DFT results

Q: What does GGA-PBE give for the (11-20) face of Ti2NCl in P-6m2, #187 (d_slab = 4.5 Å)?
A: The E_surf is 0.86 J m-2.

Task: estimate the GGA-PBEsol result for the (100) face of Li3AlGa2O6 (lithium aluminum gallium oxide) in C2/m, #12 (d_slab = 12.6 Å).
Answer: average nearest-neighbor distance ⟨dNN⟩ 1.871 Å, film thickness t from the outermost nuclear positions 11.29 Å and minimum nearest-neighbour distance 1.770 Å

Task: estimate the PET-OMat-S (machine-learned potential) result for CrTaO4 (chromium tantalum oxide) in Cmmm, #65.
Answer: lowest Γ-point phonon frequency excluding acoustic modes (imaginary reported as negative) 43.21 cm-1

Task: estimate the GGA-PBE result for Na2SbNbO6 in Fm-3m, #225.
Answer: volume per atom 12.4 Å^3/atom

Q: What does r2SCAN+D3(BJ) give for BiSbSeTe2 in P2/m, #10?
A: The formation energy is -0.27 eV per atom.

Q: What does GGA-PBEsol give for the (11-20) surface of Al2AsSb in R3m (6.3 Å film) (remark: doubtful: it includes the strain energy of another functional's geometry)?
A: The E_surf is 0.73 J m-2.

Task: estimate the GGA-PBE result for the (110) face of Ti-Co-Be compound TiCo2Be in Fm-3m, #225 (d_slab = 5.9 Å).
Answer: E_surf 2.53 J m-2

Q: What does GGA-PBEsol give for the (001) face of rock-salt YAs in Fm-3m, #225 (d_slab = 5.7 Å)?
A: The E_surf is 0.78 J m-2.

Task: estimate the GGA-PBEsol result for the (110) face of zinc-blende SiC (7.7 Å layer with hydrogen surface passivation).
Answer: electron affinity χ 3.18 eV

Task: estimate the PBE+D3(BJ) result for BiSbSe3 in R3m, #160.
Answer: volume per atom 27.1 Å^3/atom

Q: What does GGA-PBE give for P_As in FeAs2 (iron arsenide) in Pnnm, #58 (25% P doping)?
A: The unit cell dimension a is 5.230 Å, the length of lattice vector b is 5.916 Å, the cell length c is 2.853 Å, the mean dopant-site bond length (CN = 4) is 2.313 Å and the relative change in volume per atom is -4.272 %.

Task: estimate the SCAN result for the (010) face of ordered In0.6Al0.4P0.8Sb0.2 in Cm, #8 (d_slab = 6.2 Å).
Answer: calculated minimum direct band gap 0.950 eV

Q: What does DFT-LDA give for the (010) surface of CoNiGeSi in Pmc21 (17.2 Å film)?
A: The WF is 4.67 eV.

Q: What does DFT-LDA give for the (010) face of Sc2AlIn3N6 (scandium aluminum indium nitride) in C2/m, #12 (d_slab = 9.5 Å)?
A: The E_surf is 2.09 J m-2.

Q: What does HSE06 hybrid DFT give for V_B⁰ (site 3 of 4) in ordered Al0.5Ga0.5B2N3 in Pm, #6 (24-atom simulation cell)?
A: The calculated largest energy gap near the Fermi level is 1.385 eV, the calculated occupied-unoccupied gap is 0.824 eV, the total spin moment ms of the cell is 1 μB and the max. atomic spin moment ms is 0.534 μB.

Q: What does GGA-PBEsol give for a slab cut parallel to the (0001) plane of Hf-Sn compound HfSn2 (approximately 13 Å thick, with In on the outermost Sn sites)?
A: The WF is 3.90 eV.